crystal  space group  case  theory  remark  result  experiment
NiCo2Rh  P4mm  (1 1 0) slab, 3.6 Å thick film  r²SCAN  -  surface energy per unit area 2.3 J/m^2  -
w-InN  -  (10-10) slab, 12.3 Å thick film  r²SCAN  -  electron affinity χ 4.9 eV  InN (P63mc): electron affinity 5.8 eV (approximate value)
Sn6AuNi  C2/m  -  r²SCAN  -  heat of formation 0.0 eV/atom  -
HfZr3C4  R-3m  P substituting for C (next to 6 Zr), 1 in 16  GGA-PBEsol  -  substitution energy 0.1 eV  -
ThFe2Ge2  I4/mmm  neutral Th vacancy, 25-atom cell  GGA-PBEsol  -  near-Fermi-level density of states (DOS, window half-width ≈ 0.4 eV) 0.958 states/eV per atom  -
AuLaS2  Pc  Te substituting for S (next to 2 Au), substitution level 1/16  TASK  -  calculated widest DOS gap near the Fermi level EF 2.764 eV; calculated occupied-unoccupied gap 2.764 eV  -
AlGaSe3  Cmc21  -  r²SCAN+D3(BJ)  -  calculated band-gap energy 2.2 eV  -
AlIn2P3  Cmc21  (1 1 0) slab, 8.0 Å thick film  HSE12  -  calculated Eg^dir 2.837 eV  -
layered hexagonal MoMgN2  -  La substituting for Mo, substitution level 1/8  r²SCAN+rVV10  -  largest atomic spin magnetic moment 0.146 μ_B  -
VMo2B2  P4/mbm  -  PET-OMAD-S (machine-learned potential)  -  Hill-averaged shear modulus GH 180.5 GPa; E_Hill 444.8 GPa; second-order elastic constant C11 511.0 GPa; second-order elastic constant C12 151.6 GPa; second-order elastic constant C13 165.2 GPa; second-order elastic constant C33 502.1 GPa  -
YHf5N6  C2/m  (010) surface, 14.5 Å film  r²SCAN+SOC  -  work function Φ 3.6 eV  -
GeSi11  P31m  neutral Li in an interstitial position, silicon-rich, 36 atoms/cell  LDA  doubtful: it includes the strain energy of another functional's geometry  energy of formation -0.1 eV  -
GaAg2SrGe  I4mm  -  GGA-PBEsol  -  lowest optical phonon frequency at Γ (imaginary shown as negative) 50.19 1/cm  -
Zn3TiSc2  P4/mmm  (1 1 0) slab, 9.1 Å thick film  r²SCAN  -  work function Φ 3.9 eV  -
Mg2SiO4  Fd-3m  Pt substituting for Mg, substitution level 1/16  MS1  doubtful: it includes the strain energy of another functional's geometry  substitution energy 8.0 eV  -
ScI3  -  Y substituting for Sc in a sheet, substitution level 1/8  HSE  -  substitution energy -0.7 eV  -
PdCs2S2  Immm  (0 1 0) slab, 14.7 Å thick film  r²SCAN+SOC  -  ionization potential 3.8 eV  -
Ni2Fe  Cmcm  -  MACE-MPA-0 (machine-learned potential)  -  volume per atom 11 Å3/atom  -
InCaO2Cl  C2/m  (1 0 0) slab, 16.2 Å thick film  LDA  -  electron affinity χ 4.9 eV  -
TlBaAs  P3m1  Zn substituting for Tl, substitution level 1/9  r²SCAN  -  lattice parameter along the a axis 4.613 angstrom; lattice constant c 5.381 angstrom; doped-site bond distance d_avg, averaged over the 3 nearest neighbours 2.627 angstrom; lattice volume change on a per-atom basis -2.116 %  -
Be26AsTe25  R3  -  r²SCAN+D3(BJ)  -  lattice parameter along the a axis 14.12 angstrom; lattice constant c 20.83 angstrom  -
Pt3Ru2  R-3m  Ag substituting for Pt (next to 12 Pt), substitution level 1/21  GGA-PBEsol  -  substitution energy 0.3 eV  -
SnIn2Rh2  P4/mbm  (1 0 0) slab, 7.1 Å thick film  vdW-DF-cx  -  work function Φ 4.6 eV  -
RuCr8  I4/mmm  -  optB86b-vdW  doubtful: it includes the strain energy of another functional's geometry  heat of formation 0.1 eV/atom  -